Computed values

r²SCAN gives Ta2FeBa3O9 [P-3m1, no. 164] (biaxially strained by +3% in the (0001) plane) a length of lattice vector a of 5.948 angstrom, a lattice constant c of 6.975 angstrom, a volumetric mass density of 7.566 g/cm³, an average distance from each atom to its closest neighbor of 2.176 angstrom, a longest Ta bond length in the first coordination shell of 2.113 angstrom and a lattice strain perpendicular to the (0001) planes of -1.984 %.
r²SCAN gives Ti3AuIn2 [P4/mmm] (-3% biaxial strain in the (001) plane) a length of lattice vector a of 2.890 angstrom, a lattice constant c of 12.76 angstrom, a volumetric mass density of 8.884 g/cm³, an average distance from each atom to its closest neighbor of 2.869 angstrom, a shortest bond length from In to its first coordination sphere of 2.890 angstrom and a longest In bond length in the first coordination shell of 3.005 angstrom.